Simulation summary

Calculations on P42/nmc HfO₂ containing 6.25% uncompensated V_O per O site (stress-free, Hf32O60 cell) with r²SCAN+rVV10 (remark: not checked against measurements; the tetragonal cell is distorted, and is tetragonal only on average) yield a mean optical permittivity of 5.73.